| Crystal | Symmetry | Case | Theory | Computed smallest direct gap [eV] |
|---|---|---|---|---|
| AlGaN₅Sc₃ | R3m, rhombohedral | -1.5% [0001] uniaxial strain | HSE06 | 3.726 |